vysotskite (PdS) in P4₂/m
functional: r2SCAN+D3
lattice constant a: 6.438 Å
lattice constant c: 6.604 Å
expt.: a = 6.43, c = 6.63 Å (tetragonal)

In₃Lu₅ in P6₃/mcm
functional: vdW-DF-cx
lattice constant a: 8.758 Å
lattice constant c: 6.262 Å

K₂CeP₂O₈ in I4₁/amd
functional: revPBE
formation energy: -2.44 eV per atom

A15 Nb3Sn in Pm-3n, on the r2SCAN structure
functional: RPA
cohesive energy: 6.31 eV per atom